Calculations on a neutral O interstitial in Li6AsSb (P-6m2) (24-atom cell, from the pure elements) with HSE06 (remark: doubtful: it includes the strain energy of another functional's geometry) yield an E_f of -2.30 eV.
Calculations on a neutral Hf vacancy in ScHfCo2 (P4/mmm) (32-atom cell, from the pure elements) with r2SCAN+rVV10 (remark: doubtful: it includes the strain energy of another functional's geometry) yield an E_f of 4.68 eV.
With PBEsol, we obtain for the neutral Mg_{i} defect in D019 Mg3Y (supercell of 24 atoms, under yttrium-rich conditions) an E_f of 1.57 eV.
Calculations on the neutral V_{Li} defect in LiGeBiTe3 (#156) (24-atom supercell, elemental reference states) with BEEF-vdW (remark: doubtful: it includes the strain energy of another functional's geometry) yield an E_f of 1.71 eV.
Calculations on a neutral Pd vacancy in Sr3Pd (Cmcm) (24-atom cell, Pd-rich) with r2SCAN yield an E_f of 1.63 eV.
Calculations on the neutral Ag_{i} defect in LaAg8Zn4 (#12) (26-atom supercell, elemental reference states) with SevenNet-0 (machine-learned potential) yield an E_f of 1.59 eV.
With SOGGA, we obtain for a neutral Mg vacancy in Mg2Rh2Al (P4/mbm) (40-atom cell, from the pure elements) (remark: doubtful: it includes the strain energy of another functional's geometry) an E_f of 2.79 eV.
With MACE-MPA-0 (machine-learned potential), we obtain for a neutral Pt vacancy in SrPt2O6 (P-31m) (27-atom cell, from the pure elements) an E_f of 6.51 eV.
Calculations on the neutral V_{Y} defect in LaYNiCu (#38) (24-atom supercell, elemental reference states) with PBEsol yield an E_f of 2.49 eV.
Calculations on the neutral V_{Cr} defect (next to 2 Co and 6 Cr) in Cr8Co (#139) (supercell of 27 atoms, under cobalt-rich conditions) with MACE-MPA-0 (machine-learned potential) yield an E_f of 2.50 eV.
Calculations on the neutral V_{Mg} defect (site 2 of 2) in ordered Mg0.4Cd0.6Te (#8) (30-atom supercell, elemental reference states) with LDA (remark: doubtful: it includes the strain energy of another functional's geometry) yield an E_f of 3.86 eV.
With PET-OMat-S (machine-learned potential), we obtain for the neutral Si_{S} defect (site 1 of 3) in europium thiosilicate (Eu2SiS4) (#11) (28-atom supercell, elemental reference states) an E_f of 3.43 eV.
With SevenNet-0 (machine-learned potential), we obtain for the neutral V_{In} defect (site 1 of 2) in Ag12CuIn3 (#123) (32-atom supercell, elemental reference states) an E_f of 0.94 eV.
Calculations on the neutral Al_{Y} defect in YGa2AlN4 (#25) (32-atom supercell, elemental reference states) with SOGGA (remark: doubtful: it includes the strain energy of another functional's geometry) yield an E_f of 0.11 eV.
With PET-OMat-S+D3(BJ) (machine-learned potential), we obtain for a neutral Ag vacancy in Cs2ScAgF6 (Fm-3m) (40-atom cell, from the pure elements) an E_f of 0.61 eV.
With PBEsol, we obtain for the neutral V_{Pt} defect (site 4 of 4) in Ta2Pt9Ni (#123) (24-atom supercell, elemental reference states) an E_f of 1.91 eV.
Calculations on the neutral La_{i} defect in La8Ge5Sb (#82) (28-atom supercell, elemental reference states) with vdW-DF2 (remark: doubtful: it includes the strain energy of another functional's geometry) yield an E_f of 3.34 eV.
With PBEsol, we obtain for the neutral Pd_{Bi} defect (site 2 of 3) in Ba2CaPd3Bi4 (#115) (30-atom supercell, elemental reference states) an E_f of 1.08 eV.
Calculations on a neutral V interstitial in BeV2O6 (C2) (36-atom cell, from the pure elements) with r2SCAN+D3(BJ)-ATM (remark: doubtful: it includes the strain energy of another functional's geometry) yield an E_f of -3.12 eV.
With SevenNet-l3i5 (machine-learned potential), we obtain for the neutral V_{Ba} defect in BaCu2O4 (#88) (28-atom supercell, elemental reference states) an E_f of 8.03 eV.
Calculations on the neutral V_{O} defect (site 7 of 8) in ordered Cd2Sn2.5Ge0.5O8 (#2) (26-atom supercell, elemental reference states) with optB88-vdW (remark: doubtful: it includes the strain energy of another functional's geometry) yield an E_f of 4.27 eV.
Calculations on the neutral V_{Pd} defect in PdAu3Ag5Sn3 (#156) (48-atom supercell, elemental reference states) with GAM (remark: doubtful: it includes the strain energy of another functional's geometry) yield an E_f of 1.35 eV.
With SevenNet-0 (machine-learned potential), we obtain for the neutral O_{i} defect in Zr4C2SbAs (#187) (32-atom supercell, elemental reference states) an E_f of -1.78 eV.
Calculations on the neutral S_{i} defect in ordered MgS0.5Te0.5 (#122) (32-atom supercell, elemental reference states) with r2SCAN yield an E_f of 0.85 eV.
With r2SCAN, we obtain for the neutral V_{O} defect (4-fold site) in MgFeCo3O8 (#166) (26-atom supercell, elemental reference states) (remark: doubtful) an E_f of 3.08 eV.
With r2SCAN, we obtain for the neutral V_{Al} defect (6-fold site) in Y3PdAl5 (#157) (27-atom supercell, elemental reference states) an E_f of 2.53 eV.
With BEEF-vdW, we obtain for the neutral V_{S} defect (site 2 of 2) in orthorhombic BaCu2S2 (40-atom supercell, elemental reference states) (remark: doubtful: it includes the strain energy of another functional's geometry) an E_f of 2.77 eV.
With r2SCAN-L, we obtain for the neutral Zr_{Ni} defect in ZrNi4Ga (#216) (24-atom supercell, elemental reference states) an E_f of 1.33 eV.
Calculations on a neutral N vacancy (site 4 of 5) in HfZr3NbN5 (R3m) (30-atom cell, from the pure elements) with PBEsol yield an E_f of 3.40 eV.
Calculations on the neutral V_{Ni} defect (site 2 of 3) in CoNi3Al2 (#99) (24-atom supercell, elemental reference states) with PBEsol yield an E_f of 1.11 eV.
With r2SCAN, we obtain for a neutral Mg vacancy in SrMg2Pd (Cmcm) (32-atom cell, from the pure elements) an E_f of 1.20 eV.
With r2SCAN+rVV10, we obtain for a neutral Al vacancy in YSc2AlN4 (R-3m) (32-atom cell, from the pure elements) an E_f of 8.31 eV.